Simulation summary

Compound & Symmetry & Case & Functional & Remark & Result \\
\hline
ScY4Sb5 & I4/m & - & r2SCAN & - & a-axis lattice constant 9.721 Å; cell length c 6.161 Å; ρ 5.758 g/cm³; average nearest-neighbour interatomic distance 3.033 Å \\
La2RuTiO6 & P4/mmm & - & MACE-MPA-0 (machine-learned potential) & - & lowest Γ-point phonon frequency excluding acoustic modes (imaginary reported as negative) -126.2 cm⁻¹ \\
C31H19N3 & Cc & (001) in-plane biaxial strain of -1.5% & PET-OMAD-S+D3(BJ) (machine-learned potential) & - & total energy per atom referenced to zero strain 0.098 meV/atom; average in-plane stress (tensile positive) -0.159 GPa \\
LaZr2Pb & Cmcm & on the lattice of LaZr2Sn & r2SCAN & - & K0 71 GPa \\
AuFeY2 & P4/mmm & (001) in-plane biaxial strain of -1.5% & HSE06 & - & calculated energy gap 0.0 eV \\
Ga3AlPAs3 & Pmm2 & +1.5% uniaxial strain along [100] & GFN1-xTB (tight binding) & - & total energy per atom referenced to zero strain 1.235 meV/atom; uniaxial stress (tension positive) 1.174 GPa \\
CS2 & P4_2/mnm & - & HISS & doubtful & effective mass of electrons 0.99 m_e \\
urea phase IV (CH4N2O) & - & pressure: 2 GPa & rVV10 & - & effective mass of electrons 1.80 m_e \\